Calculated properties

formula; symmetry; case; theory; remark; result
orthorhombic Ba3SiCl2 (100); Immm; 11.7 Å slab; mBEEF; -; calculated band gap 0.00 eV
monoclinic intermetallic Ba3Sc2Bi4 (010); C2/m; 9.9 Å slab; DFT-PBEsol; -; calculated band gap 0.34 eV
trigonal intermetallic Ti3Co2Cu; P-3m1; -; DFT (LDA); -; total magnetic moment per atom 0.00 μ_B/atom
rhombohedral LiLa2FeO6 (lithium lanthanum iron oxide); R-3; -; HISS; not the ground state; "calculated largest Eg near the Fermi energy 3.163 eV; calculated E_gap (HOMO-LUMO) 3.163 eV; maximum spin magnetic moment on a single atom 2.774 Bohr magnetons"
trigonal In2AlAs3 (indium aluminum arsenide); P-3m1; (10-10) surface, 13.6 Å slab; DFT-r2SCAN; doubtful: it includes the strain energy of another functional's geometry; specific surface energy 0.51 J m⁻²
triclinic LaYRu2Pb2Si2; P-1; -; DFT-r2SCAN; -; ΔEf -0.71 eV/atom
orthorhombic CN; Pnnm; point defect Se(C), 6.25% Se doping; DFT-HSE06; -; "calculated largest Eg near the Fermi energy 2.509 eV; calculated E_gap (HOMO-LUMO) 2.509 eV"
orthorhombic Ag2CdSiSe2Te2; Fmm2; -; DFT-HSE06; -; calculated minimum direct energy gap 1.028 eV
trigonal Ba3NbCr2O9 (barium niobium chromium oxide); P-3m1; point defect v(Ba)[0] (site 2 of 2), 30-atom simulation cell, with respect to the elemental phases; DFT-r2SCAN; doubtful; energy of formation 8.07 eV
orthorhombic HgZn2Te3 (mercury zinc telluride); Imm2; (010) surface, 19.7 Å slab; DFT-HSE06; -; calculated band gap 1.59 eV
orthorhombic W2MoVS8 (tungsten molybdenum vanadium sulfide); Imm2; point defect Va(S)[0] (site 2 of 4), supercell of 24 atoms; rVV10; -; DOS near EF (about ±0.4 eV) 0.251 states/eV per atom
rhombohedral CoB2SnO6; R-3; -; DFT-PBEsol; -; maximum spin magnetic moment on a single atom 2.578 Bohr magnetons
Ta3IrRh2; P4/mmm; (101) surface, 8.3 Å film; DFT-PBEsol; -; specific surface energy 3.06 J m⁻²
hexagonal intermetallic Y6Ga2Al (10-10); P-62m; 6.7 Å slab; DFT-r2SCAN; -; E_vac − EF 2.91 eV
D022 NbPd3; -; point defect Hf(Pd) (site 1 of 2), 1 in every 27 substituted; rVV10; doubtful: it includes the strain energy of another functional's geometry; substitutional energy 0.25 eV
rhombohedral Cs3K2AuAs2 (cesium potassium gold arsenide); R-3m; (11-20) surface, 11.9 Å slab; HISS; -; calculated minimum direct energy gap 0.828 eV